First-principles data

* GaEt3 adsorbed on bare C54-TiSi2(001), coverage 0.64 per nm², reacted: split into GaC4H10 (on Si and Ti) and C2H5 (on Si and Ti), 1 Ga-C bond opened: r2SCAN+rVV10 (remark: not checked against measurements; the thin slab distorts; the surface is metastable, as it has a lower form; other products may be lower) reactive chemisorption energy, gas-phase reference (negative = exothermic) -2.68 eV